Computed values

## monoclinic ZrO2 (space group P21/c), F on O's site next to Sr on Zr's site, charge 0, spin 1/2, on the O site with 3 Zr at a mean 2.09 Å, about C1 symmetry, nucleus: Zr with 7 O at 1.99 to 2.37 Å, 2.12 Å from the atom with the most spin
HSE results
remark: this charge is never the stable one; the isotropic part is numerically unsure by about 3 MHz; the isotropic part lacks core polarization
isotropic ⁹¹Zr HFCC: 14.3 MHz